Calculated properties

Q: What does GGA-PBEsol give for the (101) surface of Mo5Ir4Ni [P4/mmm] (10.8 Å film)?
A: The computed band gap is 0.00 eV.

Task: estimate the HSE result for a neutral F interstitial in Ba3Nb2TiO9 [P-3m1] (30-atom cell, from the pure elements) (remark: doubtful: it includes the strain energy of another functional's geometry).
Answer: formation energy -1.02 eV

Q: What does HSE06+D3(BJ) give for C₁₄N₂H₆SeS [P1, triclinic] (remark: doubtful: it includes the strain energy of another functional's geometry)?
A: The energy of mixing from C7NH3S and C7NH3Se in the P1 structure is 0.363 meV/atom.

Task: estimate the HSE result for the (100) facet of Zn₂Cd₃Te₅ [I4̄m2, tetragonal] (6.7 Å thick film).
Answer: surface energy 0.27 J/m2